DFT results

| Crystal | Space group | Case | Method | Result |
|---|---|---|---|---|
| InGaAlN3 | Cm | (010) slab, t_film = 4.9 Å | PBEsol | mean distance to the closest neighbouring atom 1.893 Å; separation of the film's two opposite outermost atomic planes 3.244 Å; minimum distance between any two atoms 1.807 Å |
| indium(II) sulfide (InS) | P63/mmc | ultrathin sheet, 4L | PBE+D3(BJ) | mean distance to the closest neighbouring atom 2.535 Å; thickness t measured between outermost atomic centres 29.38 Å; average spacing between adjacent layers 8.069 Å |
| MoSi2 | - | (100) film, about 8 Å thick, with V for the outermost Mo | PBEsol | mean distance to the closest neighbouring atom 2.539 Å; thickness t measured between outermost atomic centres 6.241 Å; nearest-neighbour distance from a substitution site to the rest of the slab 2.499 Å |
| LiAg3Cl4 | C2/m | (100) surface, 6.4 Å film | PBE | mean distance to the closest neighbouring atom 2.526 Å; separation of the film's two opposite outermost atomic planes 3.971 Å; minimum distance between any two atoms 2.476 Å |
| Ca2PbF6 | P-3m1 | (10-10) slab, t_film = 13.9 Å | PBE | mean distance to the closest neighbouring atom 2.327 Å; separation of the film's two opposite outermost atomic planes 13.02 Å; minimum distance between any two atoms 2.122 Å |
| aluminum(III) oxide (Al2O3) | R3m | (11-20) slab, t_film = 4.5 Å | r2SCAN | mean distance to the closest neighbouring atom 1.762 Å; separation of the film's two opposite outermost atomic planes 4.155 Å; minimum distance between any two atoms 1.708 Å |
| GeSiO3 | R-3 | ultrathin sheet, 2L | rev-vdW-DF2 | mean distance to the closest neighbouring atom 1.827 Å; thickness t measured between outermost atomic centres 10.71 Å; average spacing between adjacent layers 6.639 Å |
| CoCu | C2/m | (100) slab, t_film = 8.2 Å | PBE | mean distance to the closest neighbouring atom 2.452 Å; separation of the film's two opposite outermost atomic planes 6.380 Å; minimum distance between any two atoms 2.384 Å |